Computed values

| Compound | Space group | System | Theory | Result |
|---|---|---|---|---|
| Cd₄Ag₄Bi₃Sb | No. 107 | lattice fixed to that of Mg₄Ag₄Bi₃Sb | DFT (PBEsol) | single-crystal elastic constant C33 111.2 GPa; single-crystal elastic constant C44 3.81 GPa; VRH Poisson's ratio 0.441; polycrystalline longitudinal sound velocity 2.902 km s⁻¹; shear sound speed (polycrystalline) 0.947 km s⁻¹; Debye characteristic temperature from elastic data 113.2 K |
| V2CrIr9 | P4/mmm | - | DFT (PBEsol) | single-crystal elastic constant C33 594.3 GPa; single-crystal elastic constant C44 289.7 GPa; VRH Poisson's ratio 0.221; polycrystalline longitudinal sound velocity 5.921 km s⁻¹; shear sound speed (polycrystalline) 3.543 km s⁻¹; Debye characteristic temperature from elastic data 489.1 K |
| Ni₁₂AlP₃ | No. 123 | - | DFT (PBEsol) | single-crystal elastic constant C33 324.1 GPa; single-crystal elastic constant C44 107.9 GPa; VRH Poisson's ratio 0.319; polycrystalline longitudinal sound velocity 6.533 km s⁻¹; shear sound speed (polycrystalline) 3.366 km s⁻¹; Debye characteristic temperature from elastic data 514.1 K |
| Ca₂MgAuN | No. 123 | - | SOGGA | single-crystal elastic constant C33 133.6 GPa; single-crystal elastic constant C44 34.78 GPa; VRH Poisson's ratio 0.266; polycrystalline longitudinal sound velocity 4.657 km s⁻¹; shear sound speed (polycrystalline) 2.628 km s⁻¹; Debye characteristic temperature from elastic data 324.0 K |
| Ti2Al3Ir3 | R-3m | - | r2SCAN meta-GGA | single-crystal elastic constant C33 379.6 GPa; single-crystal elastic constant C44 90.53 GPa; VRH Poisson's ratio 0.249; polycrystalline longitudinal sound velocity 5.705 km s⁻¹; shear sound speed (polycrystalline) 3.297 km s⁻¹; Debye characteristic temperature from elastic data 444.0 K |
| RuCo₃Al₄ | No. 123 | - | DFT (PBEsol) | single-crystal elastic constant C33 346.6 GPa; single-crystal elastic constant C44 141.6 GPa; VRH Poisson's ratio 0.239; polycrystalline longitudinal sound velocity 7.341 km s⁻¹; shear sound speed (polycrystalline) 4.301 km s⁻¹; Debye characteristic temperature from elastic data 624.0 K |
| Mg₄Pt₂PdCu | No. 166 | - | r2SCAN meta-GGA | single-crystal elastic constant C33 208.3 GPa; single-crystal elastic constant C44 27.35 GPa; VRH Poisson's ratio 0.379; polycrystalline longitudinal sound velocity 4.114 km s⁻¹; shear sound speed (polycrystalline) 1.813 km s⁻¹; Debye characteristic temperature from elastic data 244.7 K |
| LiIrSn₂O₆ | No. 146 | lattice fixed to that of LiIrPb₂O₆ | DFT (PBEsol) | single-crystal elastic constant C33 86.08 GPa; single-crystal elastic constant C44 54.44 GPa; VRH Poisson's ratio 0.170; polycrystalline longitudinal sound velocity 4.409 km s⁻¹; shear sound speed (polycrystalline) 2.781 km s⁻¹; Debye characteristic temperature from elastic data 392.6 K |
| CaPtPdGe₂ | No. 119 | - | r2SCAN meta-GGA | single-crystal elastic constant C33 159.1 GPa; single-crystal elastic constant C44 36.60 GPa; VRH Poisson's ratio 0.382; polycrystalline longitudinal sound velocity 3.976 km s⁻¹; shear sound speed (polycrystalline) 1.741 km s⁻¹; Debye characteristic temperature from elastic data 220.0 K |
| Pb2GeBr6 | R-3m | - | rVV10 | single-crystal elastic constant C33 23.88 GPa; single-crystal elastic constant C44 8.41 GPa; VRH Poisson's ratio 0.309 |
| BaCdBiCl | No. 129 | - | DFT (PBEsol) | single-crystal elastic constant C33 37.30 GPa; single-crystal elastic constant C44 9.16 GPa; VRH Poisson's ratio 0.325; polycrystalline longitudinal sound velocity 2.700 km s⁻¹; shear sound speed (polycrystalline) 1.376 km s⁻¹; Debye characteristic temperature from elastic data 147.9 K |
| Hf₅Ru₃ | No. 123 | - | r2SCAN meta-GGA | single-crystal elastic constant C33 265.8 GPa; single-crystal elastic constant C44 83.77 GPa; VRH Poisson's ratio 0.277; polycrystalline longitudinal sound velocity 4.593 km s⁻¹; shear sound speed (polycrystalline) 2.551 km s⁻¹; Debye characteristic temperature from elastic data 322.8 K |
| Zr₂WC₂ | No. 127 | - | HSE06 hybrid DFT | single-crystal elastic constant C33 441.4 GPa; single-crystal elastic constant C44 111.9 GPa; VRH Poisson's ratio 0.251; polycrystalline longitudinal sound velocity 6.523 km s⁻¹; shear sound speed (polycrystalline) 3.761 km s⁻¹; Debye characteristic temperature from elastic data 531.4 K |
| HfCoIn₅ | No. 123 | - | HSE06 hybrid DFT | single-crystal elastic constant C33 142.0 GPa; single-crystal elastic constant C44 27.78 GPa; VRH Poisson's ratio 0.329; polycrystalline longitudinal sound velocity 3.835 km s⁻¹; shear sound speed (polycrystalline) 1.935 km s⁻¹; Debye characteristic temperature from elastic data 235.4 K |
| Ca₃PtPd₈ | No. 166 | - | r2SCAN meta-GGA | single-crystal elastic constant C33 208.9 GPa; single-crystal elastic constant C44 38.32 GPa; VRH Poisson's ratio 0.337; polycrystalline longitudinal sound velocity 4.525 km s⁻¹; shear sound speed (polycrystalline) 2.242 km s⁻¹; Debye characteristic temperature from elastic data 284.5 K |
| InGa₂AlSb₄ | No. 82 | - | HSE06 hybrid DFT | single-crystal elastic constant C33 77.24 GPa; single-crystal elastic constant C44 39.54 GPa; VRH Poisson's ratio 0.248; empirically estimated Vickers hardness 4.719 GPa; polycrystalline longitudinal sound velocity 4.218 km s⁻¹; shear sound speed (polycrystalline) 2.443 km s⁻¹ |